First-principles data

1. FeCo5 in P-62m, (10-10) surface, 14.8 Å film: HSE06 (remark: doubtful: the cells may be in different spin or electronic states, so their differences needn't come from the stated change) work function 4.40 eV
2. tetragonal K4Li3AgSe4 in I-42m: PBEsol shear modulus (Hill average) 15.85 GPa, Young's modulus (Hill average) 39.93 GPa, highest zone-centre vibration of the computed cell 351.5 cm⁻¹, energy of mixing from KAgSe and KLiSe in the P4/nmm structure -4.975 meV/atom, Poisson's ratio (Hill average) 0.260, longitudinal speed of sound in a polycrystal 3.772 km/s